Simulation summary

Within r²SCAN+rVV10, the reaction Si-H + HCl → Si-Cl + H2 of one molecule with one Si-H bond in SiN:H (Si-rich, amorphous, H content 13 at.%, model Si52N56H16) (single representative site, d(Si–H) = 1.48 Å, attacked Si coordination: 1 H + 3 N, leaving H coordination: 1 Si) (remark: this method missed its lab check on reaction energies; the glass is a bond-switching model) is found to have a reaction energy (from the free gas and the empty glass, with the by-product removed to the gas, negative if favourable) of -0.85 eV. An O atom (bonded to 1 Ga and 3 Zn; 3.43 Å from the defect) at interstitial H (charge -1; as a hydroxyl; nearest metals Zn at 2.2 Å, Zn at 2.4 Å, Zn at 2.4 Å, Zn at 2.4 Å and Zn at 2.8 Å) in amorphous GaZnO_x (Ga/Zn = 1/5) was studied in r2SCAN (remark: such values missed their lab check; a learned potential made the glass; it may ionize in a larger cell; metals trap two of the electrons, and in HSE06 such forms are almost never as stable as charge +1; includes a lasting rearrangement of the glass), where its quadrupole coupling C_Q of ¹⁷O equals -2.66 MHz and its field-gradient asymmetry η equals 0.60. Within r²SCAN+rVV10, the band of the antisymmetric C-H stretch of CH2 bonded to C and N (the lower in wavenumber of 2 such; one mode per cell) at the reacting site before the step O-H* + (O)2Hf(NEtMe)2* → (O)3Hf(NEtMe)* + HNEtMe (earlier: Hf(NEtMe)4 binds at O-H and loses NEtMe as HNEtMe, then the grafted group loses NEtMe as HNEtMe to another O-H) on amorphous SiO2 with 4.1 OH/nm² (computational cell 1.5 nm² in area) (remark: not checked against measurements; one small patch, and a learned potential made the glass) is found to have an infrared intensity (per cell, field normal to the surface) of 7.3 km/mol. Within r²SCAN+rVV10, the reaction O-H* + O-AlMe(OiPr)* → (O)2Al(OiPr)* + CH4 (later ligand exchange; following O-H* + AlMe2(OiPr) → O-AlMe(OiPr)* + CH4; the grafted Al is bonded to one O and one OH of the surface) on hydroxylated monoclinic HfO2(-111) with 2.3×10¹⁴ cm⁻² terminal and 2.3×10¹⁴ cm⁻² bridging OH groups (slab model with a 1.31 nm² lateral cell) is found to have a zero-point correction to the activation barrier of -0.12 eV and a zero-point correction to the reaction energy (to the separated products) of -0.04 eV. Within transition-state theory on r²SCAN+rVV10, the reaction Si(SiH3)4(g) + H* → Si(SiH3)3* + SiH4(g) (exchange with a surface group; the two bonds swap partners) at a surface Si atom on H-passivated Si(111) (slab model with a 1.15 nm² lateral cell) (remark: not checked against measurements) is found to have a log10 of the rate constant of crossing the barrier in s⁻¹ (from the adsorbed state, 400 °C) of -7.9, a log10 of the rate constant of crossing the barrier in s⁻¹ (from the adsorbed state, 600 °C) of -3.2 and a log10 of the rate constant of crossing the barrier in s⁻¹ (from the adsorbed state, 800 °C) of -0.2. Within r²SCAN+rVV10, the reaction N-AlH2(NEtMe2)* + NH3 → N-AlH(NH2)(NEtMe2)* + H2 (co-reactant's ligand exchange; following N-H* + AlH3(NEtMe2) → N-AlH2(NEtMe2)* + H2; the grafted Al is bonded to one N and two NH2 of the surface) on AlN(10-10) with NH2 and H coadsorbed on all surface Al and N sites, respectively (one per site) (simulation box cross-sectional area: 0.93 nm2) (remark: a ligand had already left the adsorbed group, unlike in the equation; the reference surface relaxed to a lower form; the starting fragment isn't quite the equation's) is found to have a change in the cell's outward dipole (after the step, with any gaseous product gone, from the surface before the step) of 0.10 e Å. Within r²SCAN on PBEsol geometries, randomly placed interstitial N atoms in Co (space group P63/mmc) (12.0 per 100 lattice sites, begun with parallel moments) (remark: this functional tends to overestimate metals' moments) is found to have a mean size of an atom's magnetic moment of 1.49 μB and a largest size of an atom's magnetic moment of 1.99 μB. Within DD-r²SCAN + one-dimensional multiphonon theory with HSE06 coupling, Cd on Zr's site in monoclinic ZrO2 (space group P21/c) (net spin 2 μB at charge +2 and 1 μB at charge +1) (remark: the same atoms are lower as another defect; the host also self-traps holes; from an extrapolated curve; such values missed their lab check badly, and real capture can be far faster) is found to have a direct multiphonon capture cross-section at 300 K (hole capture at charge +1) of 2e-17 cm². The recoil ejection of MoO from the surface of monolayer of MoS2, then modified (S replaced by 2 O: 2.9 per nm²) (kick along the outward normal to the group MoO as a whole, which has 1 Mo-S and 3 Mo-O bonds to the surface and whose Mo lies 1.53 Å below the highest atom, 1.40 nm² cell at 0 K, one trajectory after a recoil of 9.188 eV, the departing fragment being the kicked atoms with any ligands that hung on them, less any that have broken away) was studied in r²SCAN molecular dynamics, where its force pulling the departing fragment back (at 14.53 fs) equals 4.47 eV/Å, its force pulling the departing fragment back (at 29.45 fs) equals 3.67 eV/Å, its force pulling the departing fragment back (at 46.9 fs) equals 3.22 eV/Å, its force pulling the departing fragment back (at 67.9 fs) equals 1.19 eV/Å, its force pulling the departing fragment back (at 91.9 fs) equals 1.27 eV/Å and its force pulling the departing fragment back (at 118.9 fs) equals 0.55 eV/Å. Ca2Pt2Cd (space group Immm, No. 71) was studied in r2SCAN (remark: not checked against measurements), where its Fermi surface area summed over both spins equals 20.9 Å⁻², its mean Fermi velocity equals 7.68 ×10⁵ m/s and its density of states at the Fermi level equals 0.403 states/(eV atom). Within ωB97M-V/C-PCM//B3LYP-D4, the aqueous cleavage of the Ge-O bond of Ge(GeH3)(OH)2-OGeH3 (a cluster model of germanium's native oxide) by HF with H3O⁺ (3 extra explicit H2O, [preassociated etchant] = 1 M, associative mechanism) (remark: this method missed its lab check; the change with temperature is unreliable) is found to have a log10 of the Eyring rate per bond in s⁻¹ (80 °C, 1 mol/L of preassociated etchant) of 8.1. Zr diffusion via vacancies in RhAl (space group Pm-3m, No. 221) (replacing rhodium, with a rhodium-site vacancy as its partner) was studied in optB86b-vdW on r²SCAN geometries (remark: the same calculation in r2SCAN missed its lab check; may not be converged with the cell's size; an upper bound), where its activation energy of diffusion at a fixed vacancy concentration equals 3.27 eV. Within r2SCAN, Rh at the Σ9 (114)[1-10] symmetric tilt grain boundary in bcc Mo (substituting for Mo 2.1 Å from the boundary plane, one solute atom per 0.84 nm²) (remark: this method missed its lab check) is found to have a segregation energy from a substitutional site in bulk Mo (negative if bound) of -0.74 eV. An O atom (bonded to 2 In and 2 Zn; 3.84 Å from the defect) at interstitial H (charge -1; as a hydroxyl; nearest metals Zn at 2.3 Å, Zn at 2.5 Å, In at 2.6 Å, In at 2.6 Å and In at 2.8 Å) in amorphous InZnO_x (In/Zn = 1/2) was studied in r2SCAN (remark: not checked against measurements; a learned potential made the glass; it may ionize in a larger cell; metals trap two of the electrons, and in HSE06 such forms are almost never as stable as charge +1; includes a lasting rearrangement of the glass; without the cell's charged background, about 0.2 eV higher per unit of positive charge; with the core hole its sign may differ), where its initial-state O 1s binding-energy shift (relative to its element's mean in the defect-free film) equals -0.17 eV and its initial-state O 1s binding-energy shift (relative to the same atom without the defect) equals 0.12 eV. the reduction [Sn(C6H4O2)(OH)3(H2O)]⁻ + 2 H⁺ + 2 e⁻ → [Sn(C6H4O2)(OH)]⁻ + 3 H2O in aqueous solution (ligand, in any protonation state: catecholate) was studied in PBE0-D3(BJ)/SMD//B3LYP-D4 with no outer waters (remark: the same calculation in ωB97M-V/SMD missed its lab check; the method's mean absolute error on like measurements is 0.38 V), where its standard reduction potential vs SHE equals 0.30 V. Within HSE06, an O atom (bonded to 3 Hf at 1.98 to 2.20 Å; 2.8 Å from the defect's centre; 4.6 Å into the amorphous HfO2 from the SiO2/HfO2 interface nearest the channel's upper face) at an O vacancy (charge 0; 3.5 Å into the amorphous HfO2 from the SiO2/HfO2 interface nearest the channel's upper face) in a stack of Si(001)/SiO2/HfO2 stack (remark: one small model of the interface) is found to have an intrinsic-atomic-orbital (IAO) charge of O (ground state) of -0.74 e.